First-principles data

Compound; Symmetry; Method; Remark; E(lowest non-FM order) − E(FM) [meV per magnetic atom]
Mn2Ni8Ga3Al2Si; R-3m; r2SCAN meta-GGA; the magnetic order is undecided; 4
Mg4NiO5; R-3m; r2SCAN+U; the magnetic order is undecided; -53
LuGdO3; R-3, #148; r2SCAN meta-GGA; -; -3
Ag2Ni3Mn3FePdP6O24; C2, #5; r2SCAN+U; -; -7
La2NiSe2S2; I4/mmm; r2SCAN meta-GGA; -; -136.5
Pd7Mn; P-6m2, #187; r2SCAN meta-GGA; -; 42
RuCuO2; P21/m, #11; r2SCAN+U; -; -1
Ca8Cr3IrV4O24; P-1; r2SCAN+U; -; -20
V5MnO12; P1, #1; r2SCAN+U; -; 7
Pd4CuO5; Ama2, #40; r2SCAN+U; -; -6
columbite-type V2NiO6; -; r2SCAN+U; the magnetic order is undecided; 0.0
CuCoO2; C2/m; r2SCAN+U; -; -87
WTiO2; Pmn21, #31; r2SCAN meta-GGA; the magnetic order is undecided; 0.0
spinel Rh2CoO4; -; r2SCAN+U; -; -6.2
Cu2LaO4; C2/m, #12; r2SCAN+U; -; -14
LiVS2; C2/m; r2SCAN meta-GGA; -; -6
TiMnSiO5; P-1, #2; r2SCAN+U; -; -1
Er3Ni2Sb3O14; C2; r2SCAN+U; 4f moments left out; -1.8
ilmenite-type MnNiO3; R-3, #148; r2SCAN+U; -; -62
Ti5Cr4GeO18; P1, #1; r2SCAN+U; the magnetic order is undecided; -7
BeCuF4; P21/c, #14; r2SCAN+U+rVV10; the magnetic order is undecided; 0.0